First-principles data

With r²SCAN, we obtain for Hf2ZrN2 [R-3m] a superconducting gap of 0.018 meV, a London penetration depth of 66 nm, a coherence length of 4400 nm, a Sommerfeld coefficient with phonon enhancement of 4.1 mJ/(K² mol of formula units), a states of both spins at Fermi level of 0.26 per eV per atom and a plasma energy of 3.5 eV. Calculations on monoclinic Bi$_3$SbTe$_6$ [P2$_1$/m] with r2SCAN with spin–orbit coupling (remark: The undoped crystal's own electrons and holes change the coefficient by 10 μV/K or more up to 10¹⁹ per cm³ at 600 K and up to 10²⁰ at 900 K, and the second set's often at heavier doping and lower temperature too. Those values, of which some even have their sign reversed, hang on the gap, and on giving electrons and holes the same relaxation time. r2SCAN usually makes a gap too narrow. HSE06 gives these bands a gap of 0.48 eV) yield a undoped carriers of each sign (300 K) of 2.8e+16 per cm³, a undoped carriers of each sign (600 K) of 3.8e+18 per cm³ and a undoped carriers of each sign (900 K) of 2.5e+19 per cm³. Calculations on electron transport in monoclinic Ba$_3$SrMg$_4$F$_{16}$ [Cm] with HSE06 with spin–orbit coupling yield a Seebeck coefficient at 300 K (doping 1e+18 per cm³) of -415 μV/K, a Seebeck coefficient at 300 K (doping 1e+19 per cm³) of -223 μV/K and a Seebeck coefficient at 300 K (doping 1e+20 per cm³) of -73 μV/K. Calculations on orthorhombic PrOs$_2$B$_2$ [Fddd] with r²SCAN yield a rms displacement along one axis at 298 K (Pr) of 0.080 Å, a rms displacement along one axis at 298 K (Os) of 0.064 Å and a rms displacement along one axis at 298 K (B) of 0.081 Å. With r²SCAN, we obtain for Au3ScO6 [P-1] an energy above hull of 0.0 meV/atom, a cohesive energy of 4.23 eV/atom, a density of 9.01 g/cm³ and a formation energy with spin-orbit coupling of -1.119 eV/atom. Calculations on mobile holes (h⁺) in triclinic BiAlBr$_6$ [P$\bar{1}$] with r2SCAN with spin–orbit coupling yield a Seebeck coefficient at 600 K (doping 1e+18 per cm³) of 735 μV/K, a Seebeck coefficient at 600 K (doping 1e+19 per cm³) of 537 μV/K, a Seebeck coefficient at 600 K (doping 1e+20 per cm³) of 339 μV/K and a Seebeck coefficient at 600 K (doping 1e+21 per cm³) of 146 μV/K. Calculations on tetragonal NaI$_3$O$_8$ [P$\bar{4}$] with HSE yield an electronic permittivity of 3.55, a refractive index of 1.88, a birefringence of 0.171, a reflectance below the gap of 0.094 and an electronic polarisability of 21.0 Å³ per formula unit. Calculations on Ag3In2(PO4)3 [C2/c] (at 300 K) with r²SCAN yield a frequency below which heat is carried (50%) of 72 cm-1 and a frequency below which heat is carried (90%) of 350 cm-1.